Computed values

compound; symmetry; functional; DOS at the Fermi level [per eV per atom]
Pd6Ag5Ga; Immm; r2SCAN; 0.24
LaTi2Ni2; I4/mmm, No. 139; r2SCAN; 0.79
Cu3CdFe4O12; Im-3, No. 204; r2SCAN+U; 0.093
HoH3; P-3c1; r2SCAN; 0.006
LaCuAsO; P4/nmm, No. 129; r2SCAN; 0.38
SrPtZn2Ga; Imm2, No. 44; r2SCAN; 0.38
MnCuAu2; Pmmn, No. 59; r2SCAN; 0.37
Co2Pd; I4/mmm, No. 139; r2SCAN; 0.80